Calculated properties

* intermetallic Sc2Ir3Zn (P-3m1, no. 164): SG4 enthalpy of formation -0.70 eV per atom